DFT results

Crystal & Space group & Case & Theory & Remark & Result \\
\hline
Be2GeS4 & I-42m & temperature: 300 & Boltzmann equation in r²SCAN+rVV10 & - & mean lattice thermal conductivity in r2SCAN with dispersion forces at 300 K 24.7 W/(m K); lattice thermal conductivity in its worst direction at 300 K by the Boltzmann equation in r2SCAN 22.23 W/(m K); ratio of the best direction's lattice thermal conductivity to the worst's at 300 K by the Boltzmann equation in r2SCAN 1.33; mean width of the phonons, as a share of their frequency, at 300 K by the Boltzmann equation in r2SCAN 0.58 %; share of the lattice thermal conductivity that is tunnelling between modes at 300 K by the Boltzmann equation in r2SCAN 0.35 % \\
ordered GaSb0.8P0.2 & I-4 & temperature: 900, bands: hse06, carriers: holes, doping: 19 & strained cells' stresses (r²SCAN) & - & longitudinal modulus, as AMSET was given it 110 GPa \\
AcOF & F-43m & - & r²SCAN & - & energy of formation -4.1 eV/atom \\
LiCuO & I41/acd & - & r²SCAN & - & electronic permittivity by r2SCAN 5.27 \\
Se2S & P2/c & - & r²SCAN+rVV10 & - & density 3.89 g/cm³; energy above competing phases 54 meV/atom; cohesive energy 2.77 eV/atom \\
PdCuNaO2 & Pnma & temperature: 300 & Boltzmann equation in PET-MAD, on a structure that the potential relaxed and DFT didn't & - & share of the lattice thermal conductivity that is tunnelling between modes at 300 K by the Boltzmann equation in a learned potential 3.00 %; share of the heat-carrying phonons' scattering that is by four-phonon collisions at 300 K by the Boltzmann equation in a learned potential 14.0 %; free path beyond which half of the heat is carried at 300 K by the Boltzmann equation in a learned potential 16.7 nm; lattice thermal conductivity along a at 300 K by the Boltzmann equation in a learned potential 4.76 W/(m K); lattice thermal conductivity along b at 300 K by the Boltzmann equation in a learned potential 14.63 W/(m K); lattice thermal conductivity along c at 300 K by the Boltzmann equation in a learned potential 2.26 W/(m K) \\
BeGeP2 & Pmma & (001) surface & r²SCAN & - & work function 4.8 eV \\
InZnCdOF5 & Cmm2 & - & r²SCAN+rVV10 & - & shear modulus 28 GPa; Young's modulus 77 GPa \\
ordered Cd0.5Zn0.5Sb2 & P2_1/c & - & HSE & - & theoretical band gap 0.9 eV \\
InCu3 & P6_3/mmc & - & r²SCAN+rVV10 & - & density 9.30 g/cm³; energy above competing phases 19 meV/atom; cohesive energy 3.78 eV/atom; states at Fermi level 0.32 per eV per atom \\
KF & P63/mmc & - & r²SCAN & - & net moment 0.0 μB/atom \\
Ca3YMg2C6P4 & P3m1 & - & r²SCAN & - & shear modulus 53 GPa; Young's modulus 132 GPa \\
CuPtNiFe & Pmmm & (111) surface plane & r²SCAN & - & work function 5.0 eV \\
CuAgP2S2 & P3_1 & (0001) surface plane & r²SCAN & may be polar & surface energy 0.5 J/m2 \\
BiCO3F & Amm2 & (010) surface plane & r²SCAN+rVV10 & - & surface energy 0.6 J/m2 \\
CaCuZnTa2N5 & Cc & - & HSE & - & static permittivity 13 \\
Ga16Au9Cs & P4/mmm & - & r²SCAN+rVV10 & - & energy of formation -0.2 eV/atom \\
SnHgTl2S4 & I-42m & - & r²SCAN & - & volume 26 Å³/atom \\
Ir8Fe & I4/mmm & (211) surface plane & r²SCAN & - & surface energy 2.8 J/m2 \\
TaDyN2Se & P3m1 & - & r²SCAN & 4f levels left out & theoretical Kane energy of the transition across the least direct gap 0.09 eV \\
PtPdMg4 & I422 & spin-orbit: if heavy & the Boltzmann equation for a metal (on r²SCAN's electron-phonon coupling, with PBEsol's spin-orbit correction) & - & phonon-limited resistivity at 300 K in r2SCAN, with any correction for spin-orbit coupling 13.59 μΩ cm; phonon-limited resistivity at 300 K along the best direction in r2SCAN, with any correction for spin-orbit coupling 11.57 μΩ cm; ratio of the highest to the lowest resistivity by direction in r2SCAN, with any correction for spin-orbit coupling 1.80; mean free path of electrons at 300 K in r2SCAN, with any correction for spin-orbit coupling 18.9 nm; Drude lifetime of the electrons at 300 K 28.7 fs; resistivity at 300 K of a square wire 8 nm wide in r2SCAN, with any correction for spin-orbit coupling 39.9 μΩ cm \\
NbZr5N5H2 & P3m1 & - & r²SCAN & - & theoretical band gap 0.0 eV \\
Li2H & R-3m & spin-orbit: if heavy & phonons alone in r²SCAN, at 300 K & - & phonon-limited resistivity at 300 K in r2SCAN, with any correction for spin-orbit coupling 11.57 μΩ cm; mean free path of electrons at 300 K in r2SCAN, with any correction for spin-orbit coupling 16.8 nm \\
Mo3Nb2O14 & P2_1/m & - & r²SCAN+U & - & electronic permittivity 4.96; lowest optical vibration 19 cm⁻¹; highest vibration at Γ, with the longitudinal shift 1036 cm⁻¹; largest principal Born charge of Mo 9.27 e; largest principal refractive index 2.39 \\